| Formula | Space group | System | Functional | Remark | Average of the two in-plane principal stresses (tension taken as positive) [GPa] |
|---|---|---|---|---|---|
| Nb2O5 | Pmm2 | -1.6% biaxial strain in the (010) plane | DFT (PBEsol) | - | -7.852 |
| AuSn2Sb2 | No. 41 | +1% biaxial strain in the (001) plane | DFT (PBEsol) | - | 0.742 |
| ordered Ge0.5Si0.5O2 | No. 82 | +1.5% biaxial strain in the (110) plane, other dimensions held | rigid-ion Morse (force field) | doubtful | 3.695 |
| NiCu | I41/amd | +0.75% biaxial strain in the (001) plane | DFT (PBE) | doubtful | 0.878 |